According to DFT (r2SCAN), SiSn [I-4, tetragonal] (remark: doubtful) has an electron effective mass of 0.26 mₑ. At the DFT (r2SCAN) level, CdHgSe₂ [P3m1, trigonal] (remark: doubtful: the gap is so narrow that the bands may be crossed or inverted) shows a theoretical band gap of 0.05 eV. According to hybrid DFT (HSE06), BaLa₂O₄ [Fd-3m, cubic] has a theoretical band gap of 4.89 eV. According to r2SCAN+D4, KrF₃ [P2₁/c, monoclinic] has a theoretical band gap of 3.24 eV. At the DFT (PBEsol) level, BeCd₆S₇ [R3, rhombohedral] shows a Debye temperature from elastic wave velocities of 251.7 K. According to r2SCAN+D3(BJ), CH₃N₃O₂S [P-1, triclinic] has a lowest ω_opt(Γ) (< 0 if imaginary) of 51.16 cm-1. According to DFT (r2SCAN), PdPt₅ [C2/m, monoclinic] (uniaxial [010] strain of -2.25%) has a distance from platinum to the furthest atom in its first coordination sphere of 2.816 Å and a mean ε_trans of 0.830 %. According to vdW-DF3-opt2, MgIn₂S₄ (magnesium indium sulfide) [R-3m, rhombohedral] has a lowest ω_opt(Γ) (< 0 if imaginary) of 31.30 cm-1.